Computed values

| compound | space group | case | theory | remark | Fermi contact hyperfine parameter a of ¹¹⁵In [MHz] | anisotropic ¹¹⁵In hyperfine interaction constant b (A∥ = a + 2b) [MHz] |
|---|---|---|---|---|---|---|
| bixbyite In2O3 | Ia-3 | Ni on In's site, charge -1, spin 1, on the In site with 6 O at a mean 2.18 Å, about S6 symmetry, nucleus: In with 6 O at 2.17 to 2.19 Å, 5.08 Å from the atom with the most spin, mean of 6 alike | DFT-HSE06 | the isotropic part lacks core polarization | -0.58 | 0.11 |
| InGaZnO4 | P2/m | Cr on Ga's site, Ga and Zn ordered in rows, charge +1, spin 1, about Cs symmetry, nucleus: In with 6 O at 2.16 to 2.27 Å, 3.61 Å from the atom with the most spin | PBEsol on HSE06 geometries | the isotropic part lacks core polarization | 29.9 | 1.62 |